DFT results

With DFT-PBEsol, we obtain for Mn2NiZn [P4/mmm] a frequency of the lowest Γ-point optical mode (negative values denote imaginary frequencies) of 170.4 cm^-1.
With DFT-PBE, we obtain for Ca2F3Cl [R3m, No. 160] a cell parameter a of 3.895 angstrom, a cell parameter along the c axis of 23.81 angstrom, a ρ of 2.749 g/cm3, a mean distance to the closest neighbouring atom of 2.380 angstrom and a shortest interatomic distance d_min of 2.256 angstrom.